formula & symmetry & theory & result \\
\hline
monoclinic BiAg$_{3}$Y$_{2}$Se$_{6}$ & C2/m, no. 12 & r2SCAN shifted to the HSE06 gap & index of refraction at 589 nm along a principal axis tilted 15° from a 3.67; refractive index at 589 nm at 26° to the c axis 3.91; real part of the refractive index for E ∥ b at 589 nm 4.01 \\
cubic BiBa$_{3}$I$_{3}$ & Pm$\bar{3}$m, no. 221 & r2SCAN+rVV10 & V$_{zz}$(Ba) -11.2 ×10²¹ V/m²; EFG asymmetry parameter η at the Ba site 0.00; Ba quadrupolar coupling magnitude 63.8 MHz; frequency of the uppermost Ba NQR line 31.9 MHz; V$_{zz}$(Bi) 0.00 ×10²¹ V/m²; V$_{zz}$(I) -10.7 ×10²¹ V/m² \\
tetragonal In$_{2}$IrNi & P4/mmm, no. 123 & r2SCAN & bulk modulus B$_{0}$ 163 GPa \\
monoclinic SnPt$_{2}$BaSb & P2$_{1}$/m, no. 11 & r2SCAN & partial DOS of Ba 5d states at E$_{F}$ per eV and Ba atom 0.45; partial DOS of Pt 5d states at E$_{F}$ per eV and Pt atom 0.31; partial DOS of Sn 5s states at E$_{F}$ per eV and Sn atom 0.049; partial DOS of Sn 5p states at E$_{F}$ per eV and Sn atom 0.39; partial DOS of Sb 5s states at E$_{F}$ per eV and Sb atom 0.039; partial DOS of Sb 5p states at E$_{F}$ per eV and Sb atom 0.52 \\
trigonal RuFeBaO$_{6}$ & P312, no. 149 & HSE06 & computed bandgap energy 0.9 eV \\
triclinic C$_{28}$H$_{28}$CuN$_{2}$O$_{8}$ & P$\bar{1}$, no. 2 & r2SCAN+rVV10 & single-crystal elastic constant C44 5.7 GPa; single-crystal elastic constant C55 4.4 GPa; single-crystal elastic constant C66 4.6 GPa; single-crystal elastic constant C14 -3.0 GPa; single-crystal elastic constant C15 -1.0 GPa; single-crystal elastic constant C16 2.6 GPa \\
monoclinic RhCu$_{3}$F$_{9}$ & Cc, no. 9 & r2SCAN & volume 13 A^3/atom \\
Li3CrF6 & C2/c & r2SCAN+U shifted to the HSE06 gap & index of refraction at 589 nm along a principal axis tilted 13° from a 1.45; refractive index at 589 nm at 18° to the c axis 1.47; real part of the refractive index for E ∥ b at 589 nm 1.47 \\
trigonal PuBrCl & P3m1, no. 156 & r2SCAN+rVV10 & Pu magnetic moment 5.15 μB \\
YTaS4 & C2/c & r2SCAN+rVV10 & electron effective mass m* 1.00 m0 \\
orthorhombic ordered Ba$_{0.5}$Sr$_{0.5}$In$_{3}$ & Pmm2, no. 25 & r2SCAN & average Bader volume of Ba 29.5 Å^3; average Bader volume of Sr 22.6 Å^3; average Bader volume of In 31.9 Å^3 \\
schuetteite (basic mercuric sulfate) & P3$_{1}$21, no. 152 & r2SCAN+rVV10 & nearest-neighbour S–O distance 1.48 Å; nearest-neighbour Hg–O distance 2.07 Å \\